Calculated properties

We ran rVV10 on CaAsS₃ (R3̄, No. 148) and found that its E_f is -0.96 eV/atom.